First-principles data

At the r2SCAN level, a Ga atom (bonded to 4 O; 2.37 Å from the defect) at interstitial H (charge -1; as a hydroxyl; nearest metals Ga at 2.4 Å, Ga at 2.5 Å, Zn at 2.5 Å, Zn at 2.7 Å and In at 2.9 Å) in low-density amorphous InGaZnO4 (5.53 g/cm³) (remark: not checked against measurements; a learned potential made the glass; metals trap two of the electrons, and in HSE06 such forms are almost never as stable as charge +1; includes a lasting rearrangement of the glass; without the cell's charged background, about 0.2 eV higher per unit of positive charge; with the core hole its sign may differ) shows an initial-state Ga 1s binding-energy shift (relative to its element's mean in the defect-free film) of 0.32 eV and an initial-state Ga 1s binding-energy shift (relative to the same atom without the defect) of 0.13 eV.
At the r2SCAN level, a Ga atom (neighbours O at 1.82, 1.83, 1.85 and 1.96 Å; nearest metal Zn at 2.89 Å; 2.39 Å from the defect) at interstitial H (charge +1; as a hydroxyl; nearest metals Ga at 2.4 Å, Ga at 2.4 Å, In at 2.9 Å, In at 3.1 Å and Ga at 3.1 Å) in non-crystalline In–Ga–Zn oxide with [In]:[Ga]:[Zn] = 2:2:1 (remark: not checked against measurements; a learned potential made the glass; without the cell's charged background, about 0.2 eV higher per unit of positive charge; with the core hole its sign may differ) shows an initial-state Ga 1s binding-energy shift (relative to its element's mean in the defect-free film) of 0.09 eV and an initial-state Ga 1s binding-energy shift (relative to the same atom without the defect) of 0.53 eV.
At the r2SCAN level, a Ga atom (bonded to 5 O and 1 H; to 5 O without the defect; 1.97 Å from the defect) at interstitial H (charge -1; as H on metal; nearest metals Ga at 1.6 Å, Ga at 2.0 Å, Zn at 2.6 Å, Zn at 3.1 Å and In at 3.3 Å) in non-crystalline In–Ga–Zn oxide with [In]:[Ga]:[Zn] = 2:1:3 (remark: not checked against measurements; a learned potential made the glass; usually not the lowest form at this charge; without the cell's charged background, about 0.2 eV higher per unit of positive charge; with the core hole its sign may differ) shows an initial-state Ga 1s binding-energy shift (relative to its element's mean in the defect-free film) of -0.09 eV and an initial-state Ga 1s binding-energy shift (relative to the same atom without the defect) of -0.14 eV.
At the r2SCAN level, a Ga atom (with a share of the trapped electrons; neighbours O at 1.87, 1.90 and 1.93 Å; nearest metal Zn at 2.53 Å; 1.55 Å from the defect) at an O vacancy (charge 0; the missing O was bonded to 1 Ga and 2 Zn; nearest metals Ga at 1.5 Å, Zn at 1.6 Å, Zn at 1.7 Å, Zn at 3.2 Å and Ga at 3.3 Å) in non-crystalline In–Ga–Zn oxide with [In]:[Ga]:[Zn] = 1:1:2 (remark: not checked against measurements; a learned potential made the glass; with the core hole its sign may differ) shows an initial-state Ga 1s binding-energy shift (relative to its element's mean in the defect-free film) of 0.16 eV and an initial-state Ga 1s binding-energy shift (relative to the same atom without the defect) of 0.43 eV.
At the r2SCAN level, a Ga atom (bonded to 5 O; 3.35 Å from the defect) at an O vacancy (charge 0; the missing O was bonded to 3 In and 1 Ga; nearest metals Ga at 1.5 Å, In at 1.8 Å, In at 2.4 Å, In at 3.3 Å and Ga at 3.3 Å) in a-In-Ga-O (cation ratio In:Ga = 3:1) (remark: not checked against measurements; a learned potential made the glass; with the core hole its sign may differ) shows an initial-state Ga 1s binding-energy shift (relative to its element's mean in the defect-free film) of 0.04 eV and an initial-state Ga 1s binding-energy shift (relative to the same atom without the defect) of -0.16 eV.
At the r2SCAN level, a Ga atom (bonded to 4 O; 3.28 Å from the defect) at interstitial H (charge -1; as a hydroxyl; nearest metals Ga at 2.3 Å, Ga at 2.6 Å, Ga at 2.7 Å, In at 2.8 Å and Ga at 3.1 Å) in a-In-Ga-O (cation ratio In:Ga = 1:2) (remark: not checked against measurements; a learned potential made the glass; metals trap two of the electrons, and in HSE06 such forms are almost never as stable as charge +1; includes a lasting rearrangement of the glass; without the cell's charged background, about 0.2 eV higher per unit of positive charge; with the core hole its sign may differ) shows an initial-state Ga 1s binding-energy shift (relative to its element's mean in the defect-free film) of 0.04 eV and an initial-state Ga 1s binding-energy shift (relative to the same atom without the defect) of -0.21 eV.
According to r2SCAN, a Ga atom (bonded to 4 O; 3.49 Å from the defect) at an O vacancy holding two H (charge +2; as one H on metal and a hydroxyl; the missing O was bonded to 1 In, 1 Ga and 2 Zn; nearest metals Ga at 1.7 Å, Zn at 2.1 Å, Zn at 2.3 Å, In at 2.8 Å and Ga at 3.5 Å) in non-crystalline In–Ga–Zn oxide with [In]:[Ga]:[Zn] = 1:3:2 (remark: not checked against measurements; a learned potential made the glass; without the cell's charged background, about 0.2 eV higher per unit of positive charge; with the core hole its sign may differ) has an initial-state Ga 1s binding-energy shift (relative to its element's mean in the defect-free film) of 0.33 eV and an initial-state Ga 1s binding-energy shift (relative to the same atom without the defect) of 0.06 eV.
According to r2SCAN, a Ga atom (bonded to 5 O; 3.58 Å from the defect) at an O vacancy (charge +2; the missing O was bonded to 1 In and 2 Ga; nearest metals Ga at 2.4 Å, In at 2.5 Å, Ga at 2.9 Å, Ga at 2.9 Å and Ga at 3.3 Å) in non-crystalline In–Ga–Zn oxide with [In]:[Ga]:[Zn] = 1:4:1 (remark: not checked against measurements; a learned potential made the glass; without the cell's charged background, about 0.2 eV higher per unit of positive charge; with the core hole its sign may differ) has an initial-state Ga 1s binding-energy shift (relative to its element's mean in the defect-free film) of -0.14 eV and an initial-state Ga 1s binding-energy shift (relative to the same atom without the defect) of 0.28 eV.
At the r2SCAN level, a Ga atom (bonded to 5 O; 3.33 Å from the defect) at interstitial H (charge +1; as a hydroxyl; nearest metals Ga at 2.3 Å, Ga at 2.3 Å, Zn at 2.7 Å, In at 2.8 Å and Zn at 3.0 Å) in non-crystalline In–Ga–Zn oxide with [In]:[Ga]:[Zn] = 2:1:2 (remark: not checked against measurements; a learned potential made the glass; without the cell's charged background, about 0.2 eV higher per unit of positive charge; with the core hole its sign may differ) shows an initial-state Ga 1s binding-energy shift (relative to its element's mean in the defect-free film) of 0.05 eV and an initial-state Ga 1s binding-energy shift (relative to the same atom without the defect) of 0.07 eV.
According to r2SCAN, a Ga atom (bonded to 4 O; to 5 O without the defect; 2.38 Å from the defect) at an O vacancy holding two H (charge +2; as one H on metal and a hydroxyl; the missing O was bonded to 3 Ga; nearest metals Ga at 1.8 Å, Ga at 1.9 Å, Ga at 2.4 Å, Ga at 3.1 Å and Ga at 3.5 Å) in amorphous-phase Ga2O3 (remark: not checked against measurements; a learned potential made the glass; without the cell's charged background, about 0.2 eV higher per unit of positive charge; with the core hole its sign may differ) has an initial-state Ga 1s binding-energy shift (relative to its element's mean in the defect-free film) of 1.04 eV and an initial-state Ga 1s binding-energy shift (relative to the same atom without the defect) of 0.85 eV.
According to r2SCAN, a Ga atom (bonded to 4 O; 3.97 Å from the defect) at an O vacancy holding one H (charge +1; as H on metal; the missing O was bonded to 2 In and 1 Ga; nearest metals In at 2.1 Å, In at 2.1 Å, Ga at 2.8 Å, Zn at 3.7 Å and Ga at 3.9 Å) in non-crystalline In–Ga–Zn oxide with [In]:[Ga]:[Zn] = 2:1:1 (remark: not checked against measurements; a learned potential made the glass; includes a lasting rearrangement of the glass; without the cell's charged background, about 0.2 eV higher per unit of positive charge; with the core hole its sign may differ) has an initial-state Ga 1s binding-energy shift (relative to its element's mean in the defect-free film) of 0.20 eV and an initial-state Ga 1s binding-energy shift (relative to the same atom without the defect) of 0.03 eV.
According to r2SCAN, a Ga atom (bonded to 4 O; 3.29 Å from the defect) at an O vacancy holding one H (charge +1; as H on metal; the missing O was bonded to 3 In and 1 Zn; nearest metals In at 2.1 Å, In at 2.3 Å, Zn at 2.3 Å, In at 2.4 Å and Zn at 3.2 Å) in non-crystalline In–Ga–Zn oxide with [In]:[Ga]:[Zn] = 4:2:3 (remark: not checked against measurements; a learned potential made the glass; without the cell's charged background, about 0.2 eV higher per unit of positive charge; with the core hole its sign may differ) has an initial-state Ga 1s binding-energy shift (relative to its element's mean in the defect-free film) of 0.06 eV and an initial-state Ga 1s binding-energy shift (relative to the same atom without the defect) of 0.06 eV.
According to r2SCAN, a Ga atom (neighbours O at 1.82, 1.83, 1.84 and 1.92 Å; nearest metal In at 2.77 Å) in a-In-Ga-O (cation ratio In:Ga = 1:1) (non-defective cell, melt-quench realization 3) (remark: not checked against measurements; a learned potential made the glass) has an initial-state Ga 1s binding-energy shift (relative to its element's mean in the defect-free film) of 0.11 eV.
At the r2SCAN level, a Ga atom (bonded to 5 O; 3.66 Å from the defect) at interstitial H (charge +1; as a hydroxyl; nearest metals Zn at 2.4 Å, Ga at 2.6 Å, Ga at 2.6 Å, Zn at 2.8 Å and Zn at 2.8 Å) in a-Ga-Zn-O (cation ratio Ga:Zn = 5:1) (remark: not checked against measurements; a learned potential made the glass; without the cell's charged background, about 0.2 eV higher per unit of positive charge; with the core hole its sign may differ) shows an initial-state Ga 1s binding-energy shift (relative to its element's mean in the defect-free film) of -0.09 eV and an initial-state Ga 1s binding-energy shift (relative to the same atom without the defect) of 0.23 eV.
At the r2SCAN level, a Ga atom (bonded to 4 O; 3.57 Å from the defect) at interstitial H (charge +1; as a hydroxyl; nearest metals Zn at 2.4 Å, Ga at 2.5 Å, Zn at 2.6 Å, Zn at 2.8 Å and Zn at 2.9 Å) in non-crystalline In–Ga–Zn oxide with [In]:[Ga]:[Zn] = 1:3:6 (remark: not checked against measurements; a learned potential made the glass; without the cell's charged background, about 0.2 eV higher per unit of positive charge; with the core hole its sign may differ) shows an initial-state Ga 1s binding-energy shift (relative to its element's mean in the defect-free film) of -0.05 eV and an initial-state Ga 1s binding-energy shift (relative to the same atom without the defect) of 0.00 eV.
At the r2SCAN level, a Ga atom (neighbours O at 1.87, 1.92, 1.93, 1.93 and 2.00 Å; nearest metal In at 2.96 Å) in non-crystalline In–Ga–Zn oxide with [In]:[Ga]:[Zn] = 4:1:1 (non-defective cell, melt-quench realization 3) (remark: not checked against measurements; a learned potential made the glass) shows an initial-state Ga 1s binding-energy shift (relative to its element's mean in the defect-free film) of -0.08 eV.
At the r2SCAN level, a Ga atom (bonded to 4 O; 2.51 Å from the defect) at interstitial H (charge +1; as a hydroxyl; nearest metals Zn at 2.5 Å, Ga at 2.5 Å, In at 2.6 Å, In at 2.8 Å and In at 2.9 Å) in non-crystalline In–Ga–Zn oxide with [In]:[Ga]:[Zn] = 3:1:2 (remark: not checked against measurements; a learned potential made the glass; without the cell's charged background, about 0.2 eV higher per unit of positive charge; with the core hole its sign may differ) shows an initial-state Ga 1s binding-energy shift (relative to its element's mean in the defect-free film) of 0.11 eV and an initial-state Ga 1s binding-energy shift (relative to the same atom without the defect) of 0.08 eV.
According to r2SCAN, a Ga atom (bonded to 4 O; 3.40 Å from the defect) (the higher in shift of 2 such) at an O vacancy holding two H (charge 0; as two H on metals; the missing O was bonded to 3 Ga; nearest metals Ga at 1.9 Å, Ga at 2.0 Å, Ga at 2.4 Å, Ga at 3.3 Å and Ga at 3.4 Å) in amorphous Ga-Zn oxide (Ga:Zn = 2:1) (remark: not checked against measurements; a learned potential made the glass; with the core hole its sign may differ) has an initial-state Ga 1s binding-energy shift (relative to its element's mean in the defect-free film) of 0.13 eV and an initial-state Ga 1s binding-energy shift (relative to the same atom without the defect) of -0.07 eV.